formula, case, method, remark, electric quadrupole coupling constant C_Q of the O-17 nucleus [MHz], asymmetry ηQ of the quadrupole coupling tensor
amorphous InGaZnO4, "O atom (bonded to 1 In and 2 Ga; 3.03 Å from the defect) at an O vacancy holding one H (charge +1; as H on metal; the missing O was bonded to 3 In and 1 Ga; nearest metals In at 1.9 Å, In at 2.1 Å, Ga at 2.4 Å, In at 2.4 Å and Ga at 3.3 Å)", r²SCAN, "such values missed their lab check; a learned potential made the glass; includes a lasting rearrangement of the glass; the sign means little, as η is near 1", 4.57, 0.99